{"compound": "C7H8Cl2O4", "space_group": "C2", "method": "DFT-LDA", "m_e* [m_e]": 5.02}
{"compound": "C2H6Zn", "space_group": "P2_1/c", "system": "at 2 GPa", "method": "HSE06+D3", "m_e* [m_e]": 0.95}
{"compound": "CH7F5N6O2S", "space_group": "P-1", "system": "at 2 GPa", "method": "mBEEF", "m_e* [m_e]": 7.28}
{"compound": "GeClF3", "space_group": "Cmc2_1", "system": "at 3 GPa", "method": "DFT-LDA", "m_e* [m_e]": 0.53}
{"compound": "strontium hexafluorogermanate", "space_group": "Fm-3m", "method": "r2SCAN meta-GGA", "m_e* [m_e]": 0.64}
{"compound": "ScB2N3", "space_group": "P63/m", "system": "on the lattice of AlB2N3", "method": "vdW-DF3-opt2", "m_e* [m_e]": 0.72}
{"compound": "In3Al2B3P8", "space_group": "P222", "system": "+2% biaxial strain in the (010) plane, other dimensions held", "method": "DFT-LDA", "m_e* [m_e]": 0.30}
{"compound": "alpha-lead(II) oxide", "space_group": "P4/nmm", "system": "+2% uniaxial strain along [100]", "method": "HSE06 hybrid DFT", "m_e* [m_e]": 0.32}
{"compound": "BiSF", "space_group": "P6_3mc", "system": "on the lattice of BiSeF", "method": "DFT-LDA", "m_e* [m_e]": 0.46}
{"compound": "Li2MgPbS4", "space_group": "I-4", "method": "mBEEF", "remark": "doubtful", "m_e* [m_e]": 0.61}
{"compound": "Ga4BP5", "space_group": "R3m", "system": "at 6 GPa", "method": "HSE06 hybrid DFT", "m_e* [m_e]": 0.26}
{"compound": "SnWO5", "space_group": "C2", "system": "+2% uniaxial strain along [010]", "method": "r2SCAN meta-GGA", "m_e* [m_e]": 1.34}
{"compound": "Sn4H6Cl10Si4", "space_group": "P-1", "method": "HLE17", "remark": "doubtful", "m_e* [m_e]": 2.60}
{"compound": "SrMgTi2N4", "space_group": "P4mm", "method": "r2SCAN-L", "remark": "doubtful", "m_e* [m_e]": 0.33}
{"compound": "AlGaTeSSe", "space_group": "Pc", "system": "+1.12% shear strain between [100] and [010]", "method": "r2SCAN meta-GGA", "remark": "doubtful: the result may have an error that comes from the set-up or the analysis", "m_e* [m_e]": 1.56}
{"compound": "CaSnTe2", "space_group": "P4/mmm", "method": "r2SCAN meta-GGA", "m_e* [m_e]": 0.11}
{"compound": "Ca2As2O7", "space_group": "P-1", "method": "DFT-LDA", "m_e* [m_e]": 0.49}
{"compound": "WSSe", "space_group": "Pm", "method": "GFN1-xTB (tight binding)", "remark": "doubtful: it relaxed to a cell whose proportions differ from the given one's by over 8%", "m_e* [m_e]": 0.74}
{"compound": "Li4HF3", "space_group": "Pm-3m", "system": "-1.5% uniaxial strain along [111]", "method": "HSE06 hybrid DFT", "remark": "doubtful: two programs disagree under PBEsol", "m_e* [m_e]": 1.21}
{"compound": "Pb5S2SeTe2", "space_group": "I4mm", "method": "DFT-LDA", "m_e* [m_e]": 1.72}
{"compound": "Ga4B3Sb7", "space_group": "R3", "method": "r2SCAN meta-GGA", "remark": "doubtful", "m_e* [m_e]": 0.17}
{"compound": "CdHgZn2Te4", "space_group": "Pm", "system": "+2.4% biaxial strain in the (001) plane, other dimensions held", "method": "HSE06 hybrid DFT", "m_e* [m_e]": 0.08}
{"compound": "Ca4Hf3O10", "space_group": "I4/mmm", "method": "AM05", "m_e* [m_e]": 0.50}
{"compound": "anti-K2NiF4-type Ca4Bi2O", "system": "+1.2% shear strain between [001] and [100]", "method": "vdW-DF-C09", "m_e* [m_e]": 0.19}